Calculated properties

r2SCAN meta-GGA predicts that LaHfIn6 in P4/mmm, No. 123 has a states at the Fermi level per eV per atom of its element (La 5d) of 0.39, a states at the Fermi level per eV per atom of its element (La 4f) of 0.14, a states at the Fermi level per eV per atom of its element (Hf 5d) of 0.72, a states at the Fermi level per eV per atom of its element (In 5s) of 0.083 and a states at the Fermi level per eV per atom of its element (In 5p) of 0.21. r2SCAN meta-GGA predicts that Sc2AuGe2 in P4/mbm has a states at the Fermi level per eV per atom of its element (Sc 3d) of 0.77, a states at the Fermi level per eV per atom of its element (Au 5d) of 0.12, a states at the Fermi level per eV per atom of its element (Ge 4s) of 0.016 and a states at the Fermi level per eV per atom of its element (Ge 4p) of 0.18.